Simulation summary

Crystal, Space group, Theory, Result
triclinic CuU₃O₁₀, P-1, DFT (r2SCAN), Cu phonon band center 190 cm-1; U phonon band center 158 cm-1; O phonon band center 377 cm-1
rhombohedral Ba₃LaScS₆, R-3c, r2SCAN+rVV10, Ba phonon band center 88 cm-1; La phonon band center 119 cm-1; Sc phonon band center 218 cm-1; S phonon band center 207 cm-1
orthorhombic ordered Ba₀.₅Sr₁.₅Si, Pmc2₁, DFT (r2SCAN), Ba phonon band center 69 cm-1; Sr phonon band center 96 cm-1; Si phonon band center 182 cm-1
rhombohedral TlScTe₂, R-3m, r2SCAN+rVV10, Tl phonon band center 43 cm-1; Sc phonon band center 171 cm-1; Te phonon band center 94 cm-1
orthorhombic TlTeF₅, Pnma, r2SCAN+rVV10, Tl phonon band center 48 cm-1; Te phonon band center 186 cm-1; F phonon band center 270 cm-1
InCrSbO6, P42nm, r2SCAN+U, In phonon band center 180 cm-1; Cr phonon band center 322 cm-1; Sb phonon band center 226 cm-1; O phonon band center 455 cm-1
InGeSe, R-3m, r2SCAN+rVV10, In phonon band center 122 cm-1; Ge phonon band center 185 cm-1; Se phonon band center 144 cm-1
monoclinic La₃Re₂O₁₀, C2/m, DFT (r2SCAN), La phonon band center 123 cm-1; Re phonon band center 207 cm-1; O phonon band center 427 cm-1
orthorhombic aluminum tetraoxycarbide (Al₄CO₄), Cmc2₁, DFT (r2SCAN), Al phonon band center 441 cm-1; C phonon band center 697 cm-1; O phonon band center 509 cm-1
rhombohedral Ba₃AgBiO₆, R-3c, DFT (r2SCAN), Ag phonon band center 74 cm-1; Ba phonon band center 103 cm-1; Bi phonon band center 155 cm-1; O phonon band center 322 cm-1
ZnSeO4·H2O, C2/c, DFT (r2SCAN), Zn phonon band center 164 cm-1; H phonon band center 1697 cm-1; Se phonon band center 339 cm-1; O phonon band center 447 cm-1
rhombohedral Sb₂Te₂S, R-3m, r2SCAN+rVV10, Sb phonon band center 93 cm-1; Te phonon band center 94 cm-1; S phonon band center 150 cm-1
La2SiO5, C2/c, DFT (r2SCAN), La phonon band center 136 cm-1; Si phonon band center 577 cm-1; O phonon band center 420 cm-1
tetragonal Ca₂YW₂O₈(AsO₄), I4₁/a, DFT (r2SCAN), Ca phonon band center 206 cm-1; Y phonon band center 191 cm-1; W phonon band center 195 cm-1; As phonon band center 327 cm-1; O phonon band center 471 cm-1
monoclinic gadolinium sesquichloride (Gd₂Cl₃), C2/m, r2SCAN+rVV10, Gd phonon band center 102 cm-1; Cl phonon band center 179 cm-1
rhombohedral Ba₃MgPtO₆, R-3c, DFT (r2SCAN), Ba phonon band center 112 cm-1; Mg phonon band center 286 cm-1; Pt phonon band center 190 cm-1; O phonon band center 382 cm-1
tetragonal MnGaSn, I4/mmm, DFT (r2SCAN), Mn phonon band center 163 cm-1; Ga phonon band center 134 cm-1; Sn phonon band center 109 cm-1
tetragonal ordered AgIn₀.₅Ga₀.₅Te₂, I-42m, r2SCAN+rVV10, mean phonon frequency 109 cm-1; Debye temperature from the mean lattice vibrational frequency 209 K; largest phonon band gap 16 cm-1; E_ZPE 20.3 meV per atom; specific heat capacity at constant volume c_V (T = 298 K) 0.213 kJ/(kg K)
orthorhombic Tm(OH)₂Cl, Pnma, r2SCAN+rVV10, Tm phonon band center 131 cm-1; O phonon band center 446 cm-1; H phonon band center 1649 cm-1; Cl phonon band center 173 cm-1
cubic palladium(II) fluoride (PdF₂), Pa-3, DFT (r2SCAN), Pd phonon band center 163 cm-1; F phonon band center 284 cm-1
trigonal ordered Na₀.₅Li₀.₅NbSe₂, P-3m1, DFT (r2SCAN), Na phonon band center 173 cm-1; Li phonon band center 260 cm-1; Nb phonon band center 206 cm-1; Se phonon band center 175 cm-1
hexagonal Zr₄Al₃, P6/mmm, DFT (r2SCAN), Zr phonon band center 155 cm-1; Al phonon band center 264 cm-1
o'-phosphorus pentoxide, Pnma, r2SCAN+rVV10, P phonon band center 635 cm-1; O phonon band center 553 cm-1
orthorhombic NiC₆N₂H₄Br₂, Pmc2₁, r2SCAN+rVV10, Ni phonon band center 187 cm-1; C phonon band center 849 cm-1; N phonon band center 677 cm-1; H phonon band center 1667 cm-1; Br phonon band center 106 cm-1